DFT results

With DFT-r2SCAN, we obtain for CuRuNi6 (P4/mmm) a site-resolved magnetic moment (Ru) of 1.59 Bohr magnetons. Calculations on InAg2Te3 (Cc) with r2SCAN+rVV10 yield a formation energy from the elements of -0.2 eV/atom. With DFT-r2SCAN, we obtain for Mg2PdPt5 (Pbam) a Bader partial charge averaged over Mg sites of 1.66 e, a Bader partial charge averaged over Pd sites of -0.31 e and a Bader partial charge averaged over Pt sites of -0.60 e. Calculations on PtNiLa3 (P21/m) with DFT-r2SCAN yield a DOS at E_F with SOC of 0.76 per eV per atom and an E_coh (SOC) of 4.86 eV/atom.